Computed values

OH-covered (0001) face of α-Al₂O₃ bearing 15.3 bridging OH groups per square nanometre, ordered monolayer of the aminosilane C10H16F9NSi (O-H* + R-SiMe2(NMe2) → O-SiMe2R* + HNMe2, R = 1H,1H,2H,2H-perfluorohexyl), 2.04 × 10¹⁴ molecules/cm², 2 per cell by optB88-vdW on rev-vdW-DF2 geometries (remark: not checked against measurements) → reaction energy per molecule (from the uncoated surface and the gas, negative if favourable) -1.06 eV
bare NiAl(110), ordered monolayer of the thiol C6H5F9S (R-SH → RS* + ½ H2, R = 1H,1H,2H,2H-perfluorohexyl), 3.46 molecules per nm², 2 per cell by optB88-vdW on rev-vdW-DF2 geometries (remark: not checked against measurements) → reaction energy per molecule (from the uncoated surface and the gas, negative if favourable) -1.79 eV